First-principles data

crystal & space group & case & method & remark & electron band mass [m0] & expt. \\
\hline
NaAg2AlF6 & Fm-3m & at 1.5 GPa & PBEsol+D3(BJ) & - & 0.45 & - \\
orthorhombic SrSnS3 & Cmcm, No. 63 & - & HSE12+SOC & - & 0.20 & - \\
GaAl2Se3 & C2/m & - & r2SCAN-L & doubtful & 0.36 & - \\
Cs2NaYbI6 & Fm-3m & - & DFT-PBEsol & - & 0.84 & - \\
orthorhombic InB3N2As2 & Pmm2, No. 25 & - & rev-vdW-DF2 & doubtful: the gap is so narrow that the bands may be inverted & 0.08 & - \\
cubic GeHfO3 & Pm-3m, No. 221 & under an applied pressure of 6 GPa & MS-PBEl & - & 0.28 & - \\
trigonal WMoAs2Br2 & P3m1, No. 156 & - & r2SCAN+rVV10 & - & 0.51 & - \\
rhombohedral Be2Zn3Se2Te3 & R3m, No. 160 & - & DFT-r2SCAN & - & 0.19 & - \\
tetragonal Ba3ZnAs2O & P4/mmm, No. 123 & - & DFT-r2SCAN & - & 0.49 & - \\
rhombohedral KIrSe2 & R-3m, No. 166 & at the lattice parameters of KIrS2 & DFT-PBEsol & - & 0.29 & - \\
Cu2GaAlO4 & P-3m1 & - & DFT (LDA) & - & 0.55 & - \\
triclinic Sb3P5O14 & P-1, No. 2 & - & DFT-r2SCAN & doubtful & 3.04 & - \\
monoclinic PbMg2SeTe2 & Cm, No. 8 & at the lattice parameters of PbCd2SeTe2 & GLLB-SC & - & 0.70 & - \\
Ag3ClI2 & Imm2 & - & DFT-PBEsol & - & 0.18 & - \\
SiBr3 & R-3 & on the lattice of SiI3 & rev-vdW-DF2 & doubtful: two programs disagree under rev-vdW-DF2 & 1.15 & - \\
orthorhombic MgHgTe2 & Pmn2_1, No. 31 & - & DFT-HSE06 & - & 0.11 & - \\
cyclohexasulfur (sulfur) & - & under an applied pressure of 1 GPa & DFT-r2SCAN & - & 1.02 & - \\
triclinic C8H8ClNO6 & P-1, No. 2 & - & DFT (LDA) & - & 3.57 & - \\
tetragonal WO3 & P4/ncc & +3.6% uniaxial strain along [100], other dimensions held & optB88-vdW & - & 0.23 & unstrained WO3 (P21/c): electron mass = 0.9 m_e (298 K, approximate value) \\
CoGa2SSe3 & P1 & - & DFT-PBEsol & not the ground state; doubtful: the gap is so narrow that the bands may be inverted & 1.21 & - \\
β-tridymite silica & - & shear strain of +3.6% between the [1-100] and [0001] directions & DFT-HSE06 & - & 0.60 & SiO2 (amorphous): electron mass = 0.5 m_e (film, tunnelling effective mass, thermally grown thin oxide, Fowler-Nordheim tunnelling) \\
monoclinic C8H10P2 & P2_1/c, No. 14 & - & PBEsol+D3(BJ) & doubtful & 1.87 & - \\
hexagonal NaCaLuH6 & P-6, No. 174 & under biaxial strain of +0.8% in the (11-20) plane & r2SCAN+rVV10 & doubtful & 1.05 & - \\
rhombohedral H4MnAs3NS6 & R3, No. 146 & - & DFT-PBEsol & doubtful & 0.85 & - \\